Calculated properties

Crystal	Symmetry	Method	Calculated VBM–CBM gap [eV]
Mg₃O₈Sn₂Zn	R3̄m, rhombohedral	HSE	3.09